DFT results

compound & symmetry & case & functional & remark & lowest principal value of the saddle's elastic dipole less the ground state's orientation average (positive if it expands the crystal) [eV] & middle principal value of the saddle's elastic dipole less the ground state's orientation average (positive if it expands the crystal) [eV] & highest principal value of the saddle's elastic dipole less the ground state's orientation average (positive if it expands the crystal) [eV] \\
\hline
C-type Y₂O₃ & - & O-vacancy-assisted migration of O-site N, path: the lowest for long-range travel, charge +1 & HSE06 & a rival form or path lies close; not checked against measurements & -0.2 & 4.6 & 9.1 \\
hcp Co & P6₃/mmc, no. 194 & Co-vacancy-assisted migration of Co-site Mg, path: the lowest for long-range travel & RPBE & a rival form or path lies close; this method missed its lab check & -2.6 & 3.2 & 5.4 \\
Rh & Fm-3m & C migration by the interstitial mechanism, path: the lowest for long-range travel & r²SCAN & the same calculation in PBEsol missed its lab check & -5.5 & 10.4 & 10.4 \\
HfZrO₄ & Pc, no. 7 & Cr hopping between interstitial positions, an ordered alloy, path: the lowest for long-range travel along one line, charge +3 & r²SCAN & a rival form or path lies close; the supercell may bias an open shell's anisotropy; not checked against measurements & -12.0 & -9.8 & 8.3 \\
face-centered cubic Au & - & Au-vacancy-assisted migration of Au-site Pd, path: the lowest for long-range travel & PBEsol & a rival form or path lies close; this method missed its lab check & 1.3 & 1.3 & 7.3 \\
β-Si₃N₄ & P6₃/m, no. 176 & La hopping between interstitial positions, path: the lowest for long-range travel along one line, charge +3 & HSE06 & not checked against measurements & -2.5 & 0.6 & 0.6 \\
CuAu-I ordered InGaAs2 & P-4m2 & La migration by the interstitial mechanism, an ordered alloy, path: the lowest for long-range travel within one plane, charge +3 & r²SCAN & a rival form or path lies close; not checked against measurements & -3.3 & -0.5 & 5.5 \\
diamond cubic Si & Fd-3m, no. 227 & Sn hopping between interstitial positions, path: the lowest for long-range travel, charge +2 & r²SCAN & this method missed its lab check & -4.6 & -4.6 & 6.2 \\
theta-Al₂O₃ & - & Al-vacancy-assisted migration of Al-site Mg, path: the lowest for long-range travel along one line, charge -4 & HSE06 & a rival form or path lies close; the pair may not be bound; not checked against measurements & 1.5 & 7.8 & 25.5 \\
zinc-blende GaAs & - & Li hopping between interstitial positions, path: the lowest for long-range travel, charge +1 & HSE06 & a rival form or path lies close; the same calculation in r2SCAN missed its lab check & -0.6 & 1.8 & 1.8 \\
4H-SiC & P6₃mc, no. 186 & Si-vacancy-assisted migration of Si-site Bi, path: the lowest for long-range travel within one plane, charge -2 & r²SCAN & a rival form or path lies close; the supercell may bias an open shell's anisotropy; not checked against measurements & -14.2 & 11.9 & 33.8 \\
theta-TaN & - & Ta-vacancy-assisted migration of Ta-site Mg, path: the lowest for long-range travel within one plane & RPBE & not checked against measurements & -3.1 & -2.5 & 5.8 \\
zinc-blende SiGe & - & Zr hopping between interstitial positions, an ordered alloy, path: the lowest for long-range travel, charge +1 & HSE06 & a change of spin could lower the barrier; not checked against measurements & -1.5 & 7.5 & 10.9 \\
InGaZnO₄ & P2/m, no. 10 & Pt hopping between interstitial positions, with its cations ordered, path: the lowest for long-range travel along one line, charge +2 & PBEsol & a rival form or path lies close; not checked against measurements & -4.6 & 3.0 & 5.8 \\
argutite (GeO₂) & - & O-vacancy-assisted migration of O-site F, path: the lowest for long-range travel, charge +1 & DD-r²SCAN & a rival form or path lies close; not checked against measurements & 13.0 & 14.2 & 37.4 \\
beta-Ga₂O₃ & C2/m, no. 12 & Zn hopping between interstitial positions, path: the lowest for long-range travel along one line, charge +2 & r²SCAN & a rival form or path lies close; an unconfirmed saddle; not checked against measurements & -14.5 & -2.6 & 4.5 \\
ferroelectric orthorhombic HfO₂ & - & N hopping between interstitial positions, path: the lowest for long-range travel along one line, charge -3 & HSE06 & depends on the cell's size; a rival form or path lies close; not checked against measurements & -9.6 & -8.0 & 6.4 \\
fcc Cu & - & Cu-vacancy-assisted migration of Cu-site Ru, path: the lowest for long-range travel & PBEsol & a rival form or path lies close; this method missed its lab check & -5.3 & 0.1 & 5.4 \\
wurtzite GaN & P6₃mc, no. 186 & Ca hopping between interstitial positions, path: the lowest for long-range travel within one plane, charge +2 & HSE06 & not checked against measurements & -6.6 & -6.4 & 20.2 \\
rhombohedral LaAlO3 & R-3c & B migration by the interstitial mechanism, path: the lowest for long-range travel within one plane, charge +3 & PBEsol & rough, as the host's stress is far from linear; a rival form or path lies close; depends on the cell's size; not checked against measurements & -14.9 & 3.7 & 26.2 \\
bixbyite In₂O₃ & Ia-3, no. 206 & In-vacancy-assisted migration of In-site Sn, path: the lowest for long-range travel, charge -2 & r²SCAN & a rival form or path lies close; not checked against measurements & -5.8 & 2.9 & 7.2 \\
cubic diamond (C) & - & C-vacancy-assisted migration of C-site B, path: the lowest for long-range travel, charge -1 & HSE06 & the same calculation in r2SCAN missed its lab check & -28.2 & 8.2 & 15.5 \\
rutile SnO₂ & P4₂/mnm, no. 136 & Sn-vacancy-assisted migration of Sn-site W, path: the lowest for long-range travel along one line, charge -2 & PBEsol & not checked against measurements & -9.9 & -8.1 & 19.2 \\
MnP-type NiSi & - & Ni-vacancy-assisted migration of Ni-site Zr, path: the lowest for long-range travel along one line & RPBE & a rival form or path lies close; not checked against measurements & -1.6 & 3.7 & 19.2 \\
body-centered cubic Nb & - & migration of the Nb vacancy, path: a nearest-neighbour hop & PBEsol & an unconfirmed saddle; this method missed its lab check & -5.9 & 2.8 & 2.8 \\
Ag & Fm-3m, no. 225 & Ag-vacancy-assisted migration of Ag-site Pd, path: the lowest for long-range travel & RPBE & a rival form or path lies close; the same calculation in PBEsol missed its lab check & 0.2 & 0.2 & 5.2 \\
wurtzite ZnO & P63mc & Si migration by the vacancy mechanism, path: the lowest for long-range travel within one plane, on Zn's site, paired with a vacancy of Zn, charge 0 & PBEsol & a rival form or path lies close; not checked against measurements & -8.0 & -1.4 & 1.0 \\
zinc-blende InP & F-43m, no. 216 & P-vacancy-assisted migration of P-site N, path: the lowest for long-range travel, charge +1 & HSE06 & a rival form or path lies close; the same calculation in r2SCAN missed its lab check & -2.7 & 4.3 & 12.8 \\
body-centered cubic Mo & - & Mo-vacancy-assisted migration of Mo-site Ga, path: the lowest for long-range travel & r²SCAN & the same calculation in PBEsol missed its lab check & -4.3 & 0.8 & 3.0 \\
fcc Ir & Fm-3m & Ti migration by the vacancy mechanism, path: the lowest for long-range travel, on Ir's site, paired with a vacancy of Ir & r²SCAN & a rival form or path lies close; the same calculation in PBEsol missed its lab check & -1.8 & 6.5 & 20.2 \\
body-centered cubic Ta & - & migration of the Ta vacancy, path: a nearest-neighbour hop & r²SCAN & the same calculation in PBEsol missed its lab check & -3.3 & 2.1 & 2.1 \\
alpha-Ti & P63/mmc & Ru migration by the vacancy mechanism, path: the lowest for long-range travel, on Ti's site, paired with a vacancy of Ti & r²SCAN & a rival form or path lies close; the same calculation in PBEsol missed its lab check & -3.6 & 0.4 & 3.0 \\